rutile GeO₂, N dopant on an O site, most stable geometry for each charge state by DFT (r2SCAN) (remark: not checked against measurements) -> lowest principal value of the defect elastic dipole, q = -1, Fermi energy at the valence-band maximum (expansion positive) 2.4 eV, elastic dipole tensor, middle principal component, q = -1, EF at VBM, positive if the defect expands the lattice 5.0 eV, largest principal value of the elastic dipole tensor in charge state -1 with the Fermi level at the VBM (positive for lattice expansion) 6.4 eV
Gd/Nb co-doped tetragonal HfO₂ (P42/nmc) with 12.5% Gd and 12.5% Nb on the cation sites, fully relaxed, single Hf₂₄Gd₄Nb₄O₆₄ SQS by DFT (r2SCAN) (remark: the same calculation in r2SCAN+rVV10 missed its lab check; the tetragonal cell is distorted, and is tetragonal only on average) -> ⟨ε^S⟩, static relative permittivity 39.3, smallest principal component of the clamped static dielectric tensor 21.8, intermediate principal value of the clamped static dielectric tensor 45.0, largest principal low-frequency dielectric constant, clamped (fixed strain) 51.2
bare molybdenum(110), bis(cyclopentadienyl)dihydridomolybdenum adsorbed on a full inhibitor layer of butanethiol (bound by BuSH → C4H9S* + ½ H2; 5.9 per nm²), less one molecule per cell,, 1.54 nm² of surface per supercell by optB88-vdW//r2SCAN+rVV10 (remark: not checked against measurements) -> adsorption energy of the intact molecule, negative when bound -0.72 eV
TaN (Fm-3m), randomly placed Ta vacancies, 5.8 per 100 lattice sites, or 12% of the Ta sites by LDA on PBEsol geometries (remark: the perfect host distorts too) -> DOS at EF 0.29 states/(eV atom)
InGaZnO₄ (P2/m, No. 10), Co dopant on a Ga site, Ga and Zn ordered in rows, charge +1, spin 3/2, about Cs symmetry, nucleus: In with 6 O at 2.15 to 2.31 Å, 3.68 Å from the atom with the most spin by DD-PBE0 on HSE06 geometries (remark: the ground state is unsure) -> e²Qq/h of ¹¹⁵In 228 MHz, atomic spin population (Voronoi partitioning) 0.001 electrons
gallium dangling bond back-bonded to three arsenic atoms near the interface of HfO₂ with the (110) surface of GaAs, 1.0 Å into the GaAs from interface 1, the upper (110) face of GaAs against HfO2, total charge 0, reaction: Ga• + H2 → Ga-H + H by LC-ωPBE + transition-state theory with a kT/h prefactor (remark: one path at one site in one model; the H2 is bound to the site; the released atom ends up bonded, not free; an end point may not be fully relaxed; the products have a lower arrangement; not checked against measurements) -> log10 of the ZPE-corrected reverse rate constant in s⁻¹ at 125 °C 7.2, log10 of the ZPE-corrected reverse rate constant in s⁻¹ at 400 °C 9.8
reaction HCOOH* → HCO* + OH* on Ru(0001) precovered with 1.9 (EtCp) per nm², slab area 1.59 × 10⁻¹⁴ cm² per cell by r2SCAN+rVV10//rev-vdW-DF2 (remark: not checked against measurements; an adsorbed state may be short-lived) -> ΔrE for separately adsorbed species -0.49 eV
SiH2(NHtBu)2 adsorbed on Si0.5Ge0.5(100)-(2×1), with one Cl on each dimer atom, coverage 0.41 per nm², intact by r2SCAN+rVV10 (remark: one random arrangement of the alloy) -> deformation energy of the surface 0.00 eV, deformation energy of the adsorbate 0.01 eV, adsorbate-surface interaction energy E_int at the adsorbed geometry -0.51 eV, ΔEc,nl on adsorption (nonlocal dispersion term) -0.37 eV
wurtzite GaN (P63mc), Si on N's site, charge 0, spin 1/2, about C1 symmetry, nucleus: Ga with 4 N at 1.92 to 1.95 Å, 5.0 Å from the atom with the most spin by DD-PBE0 on HSE06 geometries (remark: the isotropic part lacks core polarization) -> ⁶⁹Ga isotropic hyperfine coupling 18.2 MHz, ⁶⁹Ga anisotropic hyperfine parameter b (A∥ = a + 2b) 3.32 MHz
6-atom gold cluster on the (111) surface of copper, non-reacted adsorption configuration by DFT-PBEsol (remark: the same calculation in r2SCAN+rVV10 missed its lab check; a larger cell may hold a lower, longer shape) -> energy of the heaped or upright form less the flat-lying form 0.40 eV
gas-phase dissociation RhMeCl → RhMe + Cl by PBE0-D3(BJ)//ωB97X-D3(BJ) (remark: not checked against measurements; a ground state's spin is unsure) -> BDE at 0 K 3.31 eV
second transition state in the aqueous cleavage of the Si-N bond of Si(NHSiH3)3-NH2 (a cluster model of silicon nitride) by HF with H3O⁺, 3 further explicit waters, etchant at 1 mol/L, its parts already together, associative path; at this point: H transfer by B3LYP-D4/C-PCM -> Si(central)–N(leaving) bond length 1.986 Å, absolute value of the imaginary frequency 771 cm⁻¹
bare tungsten(110), reaction HfCp(NMe2)3 → Hf(C5H5)(NMe2)2* + NMe2* (HfCp(NMe2)3 = (cyclopentadienyl)tris(dimethylamido)hafnium) at a full inhibitor layer of HCOOH (bound by HCOOH → CHO2* + ½ H2; 7.4 per nm²), less one molecule per cell,, 1.48 nm² of surface per supercell by r2SCAN+rVV10 (remark: not checked against measurements; from a constrained structure, not a true saddle; the inhibitors move aside, over an unknown barrier) -> transition-state energy relative to the separated reactants 2.70 eV, transition-state energy relative to the adsorbed state 3.74 eV, transition-state destabilization by the inhibitor (positive if raised), inhibited minus uninhibited surface at their respective best sites 5.67 eV
Si(100)-(2×1) slab fully H-capped at the dimers, one H per dimer atom, etch step (*Si)2Si(OH)2 + HF(g) → (*Si)SiF(OH)2 + *SiH (HF breaking the Si-Si back bond; once the site has reacted with 1 H2O), periodic surface cell, 1.18 nm² in area by transition-state theory on rev-vdW-DF2//r2SCAN+rVV10 (remark: r2SCAN+rVV10 missed its lab check on barriers) -> log10 r (r in s⁻¹ per free site) from the gas phase at 1 Torr, 25 °C -13.8, log10 r (r in s⁻¹ per free site) from the gas phase at 1 Torr, 250 °C -6.8, log10 r (r in s⁻¹ per free site) from the gas phase at 1 Torr, 600 °C -3.0, log10 of the rate constant (s⁻¹) from the adsorbed state at 25 °C -9.6, log10 of the rate constant (s⁻¹) from the adsorbed state at 250 °C -0.2, log10 of the rate constant (s⁻¹) from the adsorbed state at 600 °C 4.9
α-Al₂O₃, P dopant on an Al site, charge -3, spin 1/2, about C1 symmetry, nucleus: O with 3 Al at 1.82 to 1.87 Å and 1 P at 1.87 Å, 1.87 Å from the atom with the most spin by PBEsol on HSE06 geometries (remark: this charge is never the stable one) -> ¹⁷O A_iso -43.3 MHz, oxygen-17 anisotropic hyperfine constant b, defined by A∥ = a + 2b -10.7 MHz, CQ(¹⁷O) 1.48 MHz, atomic spin population (Voronoi partitioning) 0.075 electrons
hydroxylated (101) surface of α-cristobalite SiO₂, 4.9 OH nm⁻², all single silanols, reaction O-Si(nPr)Cl2* + H2O → O-SiCl2(OH)* + C3H8 (co-reactant's ligand exchange; following O-H* + Si(nPr)Cl3 → O-Si(nPr)Cl2* + HCl; the grafted Si is bonded to one O of the surface), slab model with a 1.63 nm² lateral cell by r2SCAN+rVV10 -> zero-point vibrational energy (ZPVE) correction to the barrier height, measured from the adsorbed state -0.11 eV, zero-point vibrational contribution to the energy of the activated complex, relative to the separated reactants -0.01 eV, change in zero-point energy on adsorption, before reaction 0.10 eV, ZPE contribution to the overall reaction energy, with reactants and products both at infinite separation 0.05 eV
RuAl (Pm-3m, No. 221), slip along [001] on the (110) plane, normal strain of −3% across the plane (negative = compressive), σ⊥ held at the resulting value and its work included by DFT (r2SCAN) -> Burgers vector magnitude of the slip 2.983 Å
ionization of neutral MnF₂(H₂O)₄ in water yielding the MnF₂(OH)(H₂O)⁻ anion, H⁺ and 2 H₂O by ωB97M-V/C-PCM//B3LYP-D4 with no outer waters and a literature proton hydration energy (remark: the same calculation in ωB97M-V/SMD missed its lab check) -> pK_a at 25 °C 12.1
electron-attachment-induced CO loss from gas-phase FeCl(CO)₂ giving FeCl(CO)⁻ by ωB97M-V//ωB97X-D3(BJ) (remark: not checked against measurements; a ground state's spin is unsure; spin-contaminated) -> thermochemical threshold at 0 K -0.66 eV
RuAl(110) / cubic 3C-SiC(111) (Si-terminated) coincidence interface containing interstitial H, solute coverage 1 atom per 1.64 nm², 13:20 coincidence cell, 16.1° rotation, SiC strained 0.8% and -1.3% by RPBE (remark: the same calculation in r2SCAN missed its lab check; an idealized interface, with no sites tried inside the SiC; includes a transfer of charge that parted faces wouldn't have) -> Rice-Wang ΔW_sep per solute, solute retained on the cleaved SiC surface (< 0 embrittling) -1.22 eV
gaseous tetramethoxysilane (Si(OMe)4), C atom (bonded to 3 H and O; one of 4 alike), isolated-molecule calculation by r2SCAN on r2SCAN+rVV10 geometries -> ground-state Bader charge of C 0.56 e, QTAIM charge of C in the presence of the core hole, including the hole's charge -0.57 e
C15 Al₂Y, Fuchs–Sondheimer p = 0, no grain-boundary scattering, averaged over orientations by PBEsol + a Boltzmann size-effect model (remark: not checked against measurements; its bulk resistivity comes from a calculation that missed its lab check) -> line resistivity at 295 K (5 nm CD, aspect ratio 1) 70.7 μΩ cm, line resistivity at 295 K (10 nm CD, aspect ratio 1) 52.2 μΩ cm, line resistivity at 295 K (20 nm CD, aspect ratio 1) 42.8 μΩ cm, line resistivity at 295 K (50 nm CD, aspect ratio 1) 37.5 μΩ cm
LiPtGa2 (Fm-3m), averaged over orientations, single crystal with fully diffuse surfaces by r2SCAN with spin–orbit coupling + a Boltzmann size-effect model (remark: not checked against measurements; its bulk resistivity comes from a calculation that missed its lab check) -> line resistivity at 295 K (5 nm CD, aspect ratio 1) 35.6 μΩ cm, line resistivity at 295 K (10 nm CD, aspect ratio 1) 23.7 μΩ cm, line resistivity at 295 K (20 nm CD, aspect ratio 1) 17.8 μΩ cm, line resistivity at 295 K (50 nm CD, aspect ratio 1) 14.3 μΩ cm
surface reaction SiI₂OC(CH₃)(CHC(CH₃)(O))(ads) → acac(ads) + SiI₂(ads) on NiSi₂(111) with Si termination, acac: acetylacetonate by rev-vdW-DF2 (remark: a reactant or product has no intact minimum; further bonds break past the saddle) -> dTS(O-Si), breaking bond 2.17 Å, rigid-slab imaginary frequency at the first-order saddle point, given as a positive number 82 cm⁻¹, net charge on the adsorbate at the saddle point (Bader partitioning) -1.23 e, zero-point vibrational energy correction to the forward reaction barrier -0.07 eV
aqueous cleavage of the Ge-Ge bond of GeH3-GeH3 (a cluster model of germanium) by OH⁻, with 3 extra water molecules treated explicitly, 1 mol L⁻¹ etchant, direct pathway involving no adduct by DLPNO-CCSD(T)/CBS//B3LYP-D4 plus ωB97M-V/SMD solvation (remark: this method missed its lab check) -> Gibbs free energy of association of the separated reactants into the reactant complex at 25 °C 33.6 kJ/mol, Gibbs energy of activation Δ‡G at 25 °C for step 1 (germanium–oxygen bond formation, germanium–germanium bond cleavage and hydrogen transfer) referenced to the separated reactants 98.5 kJ/mol, ΔG(separated reactants → intermediate) at 25 °C, with the bond cleaved and a new substituent on the central atom 78.9 kJ/mol, free energy of the hydrogen-transfer transition state TS2 with respect to the isolated reactants at 25 °C 105.2 kJ/mol, ΔG(separated reactants → product complex) at 25 °C 35.0 kJ/mol
α-In₂Se₃ bilayer whose upper layer (4-fold side down) shifts laterally from BcCaB to CaAbC over an AcBbA lower layer (4-fold side up), anion sites in capitals, lowest plane first, at a biaxial strain of +4% by r2SCAN+rVV10 (remark: this method missed its lab check) -> shear domain wall width (Frenkel-Kontorova model) 2.93 nm
Ba-alloyed SrTiO₃ perovskite with 1 Ba on the Sr sublattice per 4 formula units, (111) film clamped to the lattice of SrRuO3, space group Pm, pseudocubic axes a ≤ b ≤ c by DFT-PBEsol (remark: the same calculation in PBEsol on the r2SCAN+rVV10 structure missed its lab check; for one orientation of the dopants) -> optical relative permittivity parallel to a 6.22, high-frequency relative permittivity ε∞ in the b direction 6.16, ε^∞_cc 6.16
wurtzite AlN co-doped with Zn (12.5% of cation sites) and Ge (12.5% of cation sites), fully relaxed, single Al₃₆Zn₆Ge₆N₄₈ SQS by r2SCAN+rVV10 (remark: this method missed its lab check) -> high-frequency dielectric constant perpendicular to the c axis 4.57, ion-clamped dielectric constant parallel to c 4.78
In-doped wurtzite Al₀.₈₃Sc₀.₁₇N with In on 2.08% of cation sites, fully relaxed, single Al₃₉Sc₈InN₄₈ SQS by r2SCAN+rVV10 -> CN_eff(Al) 4.0, mean bond distance of Al to its bonded neighbours 1.900 Å, CN_eff(In) 4.0, mean bond distance of In to its bonded neighbours 2.100 Å, CN_eff(Sc) 4.0, mean bond distance of Sc to its bonded neighbours 2.064 Å
interstitial H near the SiO₂/Si₀.₅Ge₀.₅(001) interface, with the Si₀.₅Ge₀.₅ strained to Si, 2.1 Å deep in Si₀.₅Ge₀.₅ from interface 1, bonded to 2 Si in the +1 charge state and to 1 Si in the -1 state by TASK (remark: one site in one model; its depth differs with its charge; the same calculation in HSE06 missed its lab check) -> +1/-1 trap level above the Si₀.₅Ge₀.₅ valence band edge 0.11 eV
bare TiN(100) surface, bis(cyclopentadienyl)dihydridomolybdenum adsorbed on a full inhibitor layer of bis(dimethylamino)dimethylsilane (bound by SiMe2(NMe2)2 → SiC4H12N* + C2H6N*; 1.1 per nm²), 1.78 nm² of surface per supercell by transition-state theory on rev-vdW-DF2//r2SCAN+rVV10 (remark: not checked against measurements; its electronic state is in doubt; with estimated vibrations) -> Ea(molecular desorption, 250 °C) in the Arrhenius rate law 0.48 eV, log10 of the rate coefficient for molecular desorption in s⁻¹ at 150 °C 11.3, log10 of the rate coefficient for molecular desorption in s⁻¹ at 250 °C 12.4
metal-ferroelectric-metal stack of (001)-oriented Pca2_1 ZrO₂ and Si-terminated CoSi₂(001) at zero bias, monodomain ferroelectric 8 cation layers thick, CoSi₂ (CaF2 structure) constrained to its in-plane lattice, abrupt interfaces, polarization with respect to Fm-3m fluorite by PBEsol with a finer k-mesh on r2SCAN+rVV10 geometries (remark: the same calculation in r2SCAN+rVV10 missed its lab check; includes any change in the interface's bonding) -> Φn(P away from electrode) − Φn(P toward electrode) 0.01 eV